Calculated properties

1. InGaZnO4 (P2/m), Pt_Ga center, Ga and Zn ordered in rows, charge 0, spin 1/2, about Cs symmetry, nucleus: Ga with 5 O at 1.91 to 2.02 Å, 3.14 Å from the atom with the most spin: PBEsol on HSE06 geometries quadrupole coupling eQVzz/h of ⁶⁹Ga 15.6 MHz, net spin on the atom (in its Voronoi cell) -0.001 electrons
2. isolated neutral He–Cl diatomic system, lowest electronic state found, the interaction energy over the bare nuclei's repulsion: scalar-relativistic r2SCAN (remark: not checked against measurements) screening function (1.2 Å apart) 0.0147, screening function (1.3 Å apart) 0.0113, screening function (1.4 Å apart) 0.00864, screening function (1.5 Å apart) 0.00652, screening function (1.6 Å apart) 0.00488, screening function (1.8 Å apart) 0.00266